[PBEsol ΔSCF on r²SCAN+rVV10 geometries] α-cristobalite SiO2(101) with 4.9 single silanols per nm², C atom (bonded to 3 H and Al; C-Al 1.96 Å) of intact adsorbed AlMe2Cl, coverage 0.61 per nm² (remark: its lab check passed, but had no case like this): core-level C 1s binding energy (from the vacuum level of the adsorbate-free surface, calibrated to one measured line) = 289.08 eV
[PBEsol ΔSCF on r²SCAN+rVV10 geometries] hydroxylated alpha-phase Al₂O₃ (0001) with 15.3 × 10¹⁴ bridging OH groups per cm², C atom (in C13H17HfO; bonded to 3 H and C; C-C 1.50 Å) of the adsorbed product of the step O-H* + Hf(MeCp)2Me(OMe) → O-Hf(MeCp)2(OMe)* + CH4, coverage 0.73 per nm² (remark: its lab check passed, but had no case like this; the product may have lower forms): core-level C 1s binding energy (from the vacuum level of the adsorbate-free surface, calibrated to one measured line) = 289.23 eV
[PBEsol ΔSCF on r²SCAN+rVV10 geometries] bare W(110), C atom (in C2H6Si; bonded to 3 H and Si) of the adsorbed product of the step SiMe3* → SiMe2* + Me* (earlier: SiMe3(NMe2) dissociates at its bond to NMe2), coverage 0.88 per nm² (remark: its lab check passed, but had no case like this; the product may have lower forms): core-level C 1s binding energy (from the Fermi level, calibrated to one measured line) = 283.97 eV
[HSE06 ΔSCF on r²SCAN+rVV10 geometries] amorphous InGaZnO₄ with 6.9 OH groups/nm², C atom (bonded to H, 2 C and Zr; one of 5 alike) of intact adsorbed ZrCp(NMe2)3, coverage 0.86 per nm² (remark: its lab check passed, but had no case like this; one small patch, and a learned potential made the glass; the surface is metastable, as it has a lower form; at best metastable, as a reacted form is lower): core-level C 1s binding energy (from the vacuum level of the adsorbate-free surface, calibrated to one measured line) = 290.21 eV
[RPBE ΔSCF on r²SCAN+rVV10 geometries] clean Mo(110), C atom (in C5H15N2Si; bonded to 3 H and N; C-N 1.45 Å; one of 2 alike) of reacted SiMe2(NMe2)2 (split into C5H15N2Si (on Mo) and CH3 (on Mo)), coverage 0.89 per nm² (remark: its lab check passed, but had no case like this; other products may be lower): core-level C 1s binding energy (from the Fermi level, calibrated to one measured line) = 285.47 eV
[HSE06 ΔSCF on r²SCAN+rVV10 geometries] NH₂/NH-terminated β-Si₃N₄(0001) with 6.0 NH₂ nm⁻² and 6.0 NH nm⁻², C atom (in C6H16HfN2; bonded to 3 H and N; one of 2 alike) of the adsorbed product of the step N-H* + N-Hf(NEtMe)3* → (N)2Hf(NEtMe)2* + HNEtMe (earlier: Hf(NEtMe)4 binds at N-H and loses NEtMe as HNEtMe), coverage 0.67 per nm² (remark: its lab check passed, but had no case like this; the product may have lower forms): core-level C 1s binding energy (from the vacuum level of the adsorbate-free surface, calibrated to one measured line) = 289.67 eV
[HSE06 ΔSCF on r²SCAN+rVV10 geometries] gaseous tris(methylcyclopentadienyl)scandium (Sc(MeCp)3), C atom (bonded to H, 2 C and Sc; C-C 1.41 to 1.42 Å, C-Sc 2.50 Å; one of 6 alike), isolated molecule (remark: its lab check passed, but lacked some of these elements): core-level C 1s binding energy (from the vacuum level, calibrated to one measured line) = 289.43 eV, core-level C 1s binding-energy shift (relative to C bonded to 4 H in gaseous CH4) = -1.41 eV
[PBEsol ΔSCF on r²SCAN+rVV10 geometries] clean Ru(0001), C atom (bonded to 3 H and N; one of 3 alike) of intact adsorbed NMe3, coverage 0.99 per nm² (remark: its lab check passed, but had no case like this): core-level C 1s binding energy (from the Fermi level, calibrated to one measured line) = 285.39 eV
[RPBE ΔSCF on r²SCAN+rVV10 geometries] Ir(111)-(2×2) with 0.25 ML of O in fcc sites, C atom (bonded to 2 H, O and C) of intact adsorbed EtOH, coverage 0.98 per nm²: core-level C 1s binding energy (from the Fermi level, calibrated to one measured line) = 286.05 eV
[r²SCAN ΔSCF on r²SCAN+rVV10 geometries] hydroxylated monoclinic HfO₂ (1̄11) facet with 2.3 terminal OH and 2.3 μ-OH groups per nm², C atom (in C3H9HfNO; bonded to 3 H and C) of the adsorbed product of the step (O)2Hf(NEtMe)2* + H2O → (O)2Hf(NEtMe)(OH)* + HNEtMe (earlier: Hf(NEtMe)4 binds at O-H and loses NEtMe as HNEtMe, then the grafted group loses NEtMe as HNEtMe to another O-H), coverage 0.76 per nm² (remark: its lab check passed, but had no case like this; the product may have lower forms): core-level C 1s binding energy (from the vacuum level of the adsorbate-free surface, calibrated to one measured line) = 290.16 eV
[HSE06 ΔSCF on r²SCAN+rVV10 geometries] gaseous benzotriazole, C atom (bonded to N and 2 C; C-N 1.38 Å, C-C 1.40 to 1.41 Å), isolated molecule: core-level C 1s binding energy (from the vacuum level, calibrated to one measured line) = 291.24 eV, core-level C 1s binding-energy shift (relative to C bonded to 4 H in gaseous CH4) = 0.40 eV
[r²SCAN ΔSCF on r²SCAN+rVV10 geometries] clean (110)-oriented RuAl surface, C atom (in C10H8Co; bonded to H, 2 C and Co; one of 8 alike) of reacted CoCp2 (split into C10H8Co (on Ru) and 2 × H (on Ru)), coverage 1.00 per nm² (remark: its lab check passed, but had no case like this; other products may be lower): core-level C 1s binding energy (from the Fermi level, calibrated to one measured line) = 284.54 eV
[PBEsol ΔSCF on r²SCAN+rVV10 geometries] clean Cu(111), C atom (in C2H6Si; bonded to 3 H and Si; one of 2 alike) of the adsorbed product of the step SiMe3* → SiMe2* + Me* (earlier: SiMe3(NMe2) dissociates at its bond to NMe2), coverage 1.14 per nm² (remark: its lab check passed, but had no case like this; the product may have lower forms): core-level C 1s binding energy (from the Fermi level, calibrated to one measured line) = 283.95 eV
[r²SCAN ΔSCF on r²SCAN+rVV10 geometries] gaseous di-sec-butylamine (HNsBu2), C atom (bonded to 3 H and C; the 3rd highest in binding energy of 3 such; one of 2 alike), isolated molecule: core-level C 1s binding energy (from the vacuum level, calibrated to one measured line) = 290.10 eV, core-level C 1s binding-energy shift (relative to C bonded to 4 H in gaseous CH4) = -0.74 eV, initial-state part of the C 1s shift (relative to C bonded to 4 H in gaseous CH4) = 0.03 eV, final-state (screening) part of the C 1s shift (relative to C bonded to 4 H in gaseous CH4) = -0.77 eV
[RPBE ΔSCF on r²SCAN+rVV10 geometries] gaseous tetramethoxysilane (Si(OMe)4), C atom (bonded to 3 H and O; one of 4 alike), isolated molecule: core-level C 1s binding energy (from the vacuum level, calibrated to one measured line) = 292.13 eV, core-level C 1s binding-energy shift (relative to C bonded to 4 H in gaseous CH4) = 1.28 eV
[HSE06 ΔSCF on r²SCAN+rVV10 geometries] clean (101̄0)-oriented GaN surface, C atom (in C2H5S; bonded to 2 H, C and S) of reacted EtSH (split into C2H5S (on Ga) and H (on N)), coverage 1.01 per nm² (remark: its lab check passed, but had no case like this; other products may be lower): core-level C 1s binding energy (from the vacuum level of the adsorbate-free surface, calibrated to one measured line) = 289.76 eV